Simulation summary

When TaVN (Cm) is calculated with r2SCAN, the average distance from V to its 3 nearest neighbors is 2.050 angstrom.